Calculated properties

compound; system; method; remark; result
reaction Ir(EtCp)(chd)* + O* → Ir(chd)* + cyclo[C(CH2CH3)(O)CHCHCHCH]* on Ir(111) precovered with 7.4 O per nm²; 1.61 nm² cell, chd: 1,3-cyclohexadiene; rev-vdW-DF2; "this method missed its lab check on clean surfaces' barriers; includes a transfer of charge that depends on the cell, and is probably overstated; an adsorbed state may be short-lived; the path may rise further; only an estimate, as no saddle converged"; activation energy relative to the separately adsorbed reactants 1.60 eV
amorphous InGaZnO_x (In/Ga/Zn molar ratio 2/3/1); "O atom (bonded to 1 In and 3 Ga; 3.83 Å from the defect) at interstitial H (charge -1; as H on metal; nearest metals Ga at 1.5 Å, Ga at 2.5 Å, Ga at 2.7 Å, In at 2.9 Å and In at 3.2 Å)"; LAK on r2SCAN geometries; "such values missed their lab check; a learned potential made the glass; usually not the lowest form at this charge"; NQCC C_Q for ¹⁷O 4.35 MHz
(2×1) reconstruction of clean Si(001); reaction GeH3C4H9(g) → GeH2C4H9* + H* (dissociative adsorption) at neighbouring atoms of two dimers in one row (bare Si and bare Si), simulation cell of area 2.36 nm²; r2SCAN+rVV10; so low a frequency is only rough; lower limit on ν_i of the TS imaginary mode 98 1/cm
the aqueous oxidation of the Si-As bond of SiH2(OH)-AsH2 (a cluster model of arsenic-doped silicon) by H2O2 with F⁻; 3 further explicit waters, etchant at 1 mol/L, its parts already together, multistep oxidation; ωB97M-V/C-PCM//B3LYP-D4; this method missed its lab check; "reactant-complex free energy at 25 °C, referenced to the free reactants 14.0 kJ mol⁻¹; Gibbs free energy of the first transition state (Si-F bond formation) relative to the separated reactants at 25 °C 40.0 kJ mol⁻¹; ΔG of the first intermediate (adduct) vs. separated reactants at 25 °C 12.5 kJ mol⁻¹; ΔG(isolated reactants → transition state 2) for cleavage of the Si–As bond at 25 °C 9.6 kJ mol⁻¹; ΔG(IM2) relative to isolated reactants (bond cleaved, new group on central atom, T = 25 °C) -0.9 kJ mol⁻¹; Gibbs energy of the third transition state relative to the separated reactants (As-O forms, O-O breaks and 2 H transfers, 25 °C) 57.7 kJ/mol"